GGA-PBE predicts that PdBaLi2 [P4/nmm, no. 129] has a magnetization M of 0.00 μB per atom.
r2SCAN meta-GGA gives Cu4O5 [C2/c, no. 15] a magnetization M of 0.00 μB per atom.
r2SCAN meta-GGA gives Ni2ZrLuP2 [P63/mmc, no. 194] a magnetization M of 0.00 μB per atom.
GGA-PBE predicts that Nb5Sb4 [I4/m] has a magnetization M of 0.00 μB per atom.
GGA-PBE gives alpha-GaPO4 [P3121] a magnetization M of 0.00 μB per atom.
GGA-PBE predicts that AlB2-type gadolinium disilicide has a magnetization M of 0.00 μB per atom.
GGA-PBE predicts that RhZn2 [Cmcm] has a magnetization M of 0.00 μB per atom.
r2SCAN meta-GGA gives Ga3Ir2Li5 [R-3m, no. 166] a magnetization M of 0.00 μB per atom.
GGA-PBE predicts that Hf3Nb2Ga3 [P63/mcm] has a magnetization M of 0.00 μB per atom.
r²SCAN+rVV10 gives U3BaK4O12 [Im-3m, no. 229] a magnetization M of 0.00 μB per atom.
GGA-PBE gives IrMo2B2 [P4/mbm, no. 127] a magnetization M of 0.00 μB per atom.
r²SCAN+D4 gives SbPS2 [C2/c, no. 15] a magnetization M of 0.00 μB per atom.